At the r2SCAN meta-GGA level, orthorhombic Fe3RuSi4 (Cmmm) shows a volume of 10.8 Å³ per atom.
At the r²SCAN+rVV10 level, tetragonal CaIrSi (P4/nmm) shows a density of 7.42 g/cm^3, an atomisation energy per atom of 5.73 eV atom⁻¹ and an electronic DOS g(E_F) of 0.46 per eV per atom.
At the r²SCAN+rVV10 level, orthorhombic Cs2CuAsSe4 (Fddd) shows a calculated E_gap of 0.49 eV.
According to HSE06 hybrid DFT, rhombohedral NaLu2TaO6 (R3) has a calculated direct band gap of 6.36 eV.
At the GGA-PBE level, Fe2P-type CoNiP shows a formation energy of -0.58 eV atom⁻¹.
At the r²SCAN+rVV10 level, cubic MnPd2Bi (Fm-3m) shows a formation energy of -0.30 eV atom⁻¹.
At the GGA-PBE level, trigonal ZrTa2V6 (P-3m1) shows a net magnetization of 0.00 μB/atom.
According to r2SCAN meta-GGA, rhombohedral Cs3Ag3Sb2 (R-3m) has a volume of 37.8 Å³ per atom.
According to r2SCAN meta-GGA, orthorhombic MnSeS (Pmn2_1) has a site magnetic moment (max.) of 4.24 μB, a magnetization of 0.00 T, a modulus of the electron spin polarization P(E_F) of 0.0 % and an energy gain of the FM state over the most stable alternative spin configuration of -120 meV per magnetic atom.
At the r2SCAN meta-GGA level, LiLaSiO4 (I-4) shows a density of 4.56 g/cm^3, an E_compound − E_competing phases of 40 meV/atom and an atomisation energy per atom of 6.27 eV atom⁻¹.
At the r²SCAN+rVV10 level, cubic Ag3VS4 (P-43m) shows a volume of 25.9 Å³ per atom.
At the r2SCAN meta-GGA level, tetragonal Zr6Rh2Pd (I4/mcm) shows a compression modulus of 133 GPa.
At the r2SCAN meta-GGA level, Tl2Sn2S3 (C2/c) shows a net magnetization of 0.00 μB/atom.
At the r²SCAN+U+rVV10 level, Rb2MnBr5 (P4/mmm) (remark: the magnetic order is undecided) shows a net magnetization of 0.50 μB/atom.
According to r2SCAN meta-GGA, orthorhombic NbReB (Cmcm) has a calculated E_gap of 0.00 eV.
According to GGA-PBE, monoclinic MnFe3B4 (Pm) has a density of 6.85 g/cm^3, an E_compound − E_competing phases of 1 meV/atom, an atomisation energy per atom of 5.86 eV atom⁻¹ and an electronic DOS g(E_F) of 0.58 per eV per atom.
According to r2SCAN meta-GGA, hexagonal CaHgIn (P6_3/mmc) has a shear modulus G of 31 GPa and a Young's modulus E of 75 GPa.
At the r2SCAN meta-GGA level, rhombohedral Pa2OsAs (R-3m) shows an E_compound − E_competing phases of 97 meV/atom and an electronic DOS g(E_F) of 1.28 per eV per atom.
At the r²SCAN+U+rVV10 level, VCl3 (Fddd) shows a net magnetization of 0.50 μB/atom.
At the r²SCAN+U level, tetragonal Pb2Fe2O5 (I4/mmm) shows a site magnetic moment (max.) of 3.65 μB, a magnetization of 0.00 T and an energy gain of the FM state over the most stable alternative spin configuration of -280 meV per magnetic atom.
At the r2SCAN meta-GGA level, tetragonal LaRh2As2 (P4/nmm) shows a site magnetic moment (max.) of 0.35 μB, a magnetization of 0.00 T, a modulus of the electron spin polarization P(E_F) of 0.0 % and an energy gain of the FM state over the most stable alternative spin configuration of -0.5 meV per magnetic atom.
According to r²SCAN+U, rhombohedral MnV(BO3)2 (R-3) has a net magnetization of 0.00 μB/atom.
At the HSE06 hybrid DFT level, triclinic Hg2B2O5 (P-1) shows a calculated E_gap of 3.91 eV.
At the r²SCAN+U+rVV10 level, RbTiCl4 (Cmcm) shows a density of 2.76 g/cm^3 and an E_compound − E_competing phases of 57 meV/atom.
At the r²SCAN+U level, monoclinic MnVO4 (Cc) shows a formation energy of -2.17 eV atom⁻¹.
According to r2SCAN meta-GGA, trigonal Mn2ThO6 (P-31m) has a site magnetic moment (max.) of 2.47 μB, a magnetization of 0.00 T and an energy gain of the FM state over the most stable alternative spin configuration of -19 meV per magnetic atom.
At the r²SCAN+U level, Li5Ni8Al5O18 (C2/m) shows a volume of 8.6 Å³ per atom.
At the GGA-PBE level, Ti4Fe2SiP2 (Amm2) shows an altermagnetic (AM) stabilisation energy ΔE = min(E_non-AM) − min(E_AM) of 7.1 meV per magnetic atom, a mean altermagnetic band splitting of 0.048 eV, a maximum altermagnetic splitting ΔE_max of 0.26 eV and a maximum spin polarization of the current over all directions of 5 %.
According to r2SCAN meta-GGA, tetragonal Ra2FeMoO6 (I4/mmm) has a formation energy of -2.46 eV atom⁻¹.
At the r2SCAN meta-GGA level, monoclinic CaVSiO5 (Cc) shows a calculated E_gap of 0.57 eV.
At the a learned potential, on a structure that the potential relaxed and DFT didn't level, orthorhombic CaFe2B6 (Immm) shows a volume of the MLFF-optimized structure without DFT optimization of 8.83 Å³ per atom, a formation energy from a machine-learning potential on its own relaxed structure without DFT relaxation of -0.334 eV atom⁻¹ and a MLP-predicted formation energy with respect to competing phases for a structure relaxed by the MLP only, without DFT of 27 meV/atom.
At the r²SCAN+rVV10 level, orthorhombic LiTlTe (Cmcm) shows a formation energy of -0.72 eV atom⁻¹.